## Ni replacing Al at the coincidence interface of RuAl(110) with O-terminated α-quartz SiO₂(0001), substituting on the most compressed Al site, one solute atom per 1.26 nm², matched at 10:6 surface cells, rotated by 0°, SiO₂ strained by 1.1% and -1%
r²SCAN results
remark: not checked against measurements; an idealized interface, with no sites tried inside the SiO2; the partner has distorted; the host has moments that may be an artifact; the interface was relaxed in a higher electronic state
segregation energy from a substitutional site in bulk RuAl (negative if bound): 0.42 eV

## Si_Ru substitutional defect at the coincidence-site interface of RuAl(110) and TiN(111) with Ti termination of TiN, 1 solute per 1.64 nm², 13:21 surface unit cell match, twist angle 11.3°, TiN strain 1.7% and -1.2%
PBEsol results
remark: not checked against measurements; an idealized interface, with no sites tried inside the TiN
segregation energy from a substitutional site in bulk RuAl (negative if bound) (most stable site): -0.49 eV

## Ni replacing Ru at the coincidence heterointerface of RuAl(110) and the Ta-terminated (0001) face of WC-prototype TaN, 1 solute per 1.51 nm², 6:10 surface unit cell match, twist angle 24.7°, TaN strain 1.6% and -0.5%
RPBE results
remark: not checked against measurements; an idealized interface, with no sites tried inside the TaN
segregation energy from a substitutional site in bulk RuAl (negative if bound) (most stable site): 0.02 eV